Calculated properties

TiN(001) on LiF(001) (rock salt structure) | r2SCAN+rVV10 | separation between the metal and substrate slabs 2.22 Å
1L antimony telluride in contact with cobalt(0001) | r2SCAN+rVV10 | unrelaxed work of separation W_sep 1.390 J/m^2 | sheet-to-surface distance 2.257 Å | work function Φ of the contact 5.093 eV | vacuum level shift on adding the 2D layer -0.800 eV
fcc platinum(100) on cubic ErNiSb(100) | r2SCAN+rVV10 (remark: this method failed a lab check: work of separation) | interfacial work of separation 3.86 J/m^2
film of nickel antimonide on amorphous zirconia | r2SCAN (remark: a learned potential made the glass) | vacuum work function of the separated metal slab 4.526 eV | unrelaxed work of separation 0.197 J/m^2